DFT results

Within LDA (VWN), RhIn₂ [P4/mmm] (same cell size and shape as CoIn₂) is found to have a DOS within ~0.2 eV of EF of 0.440 states/eV per atom and a mean magnitude of the group velocity on the Fermi surface of 7.960 10⁵ m/s.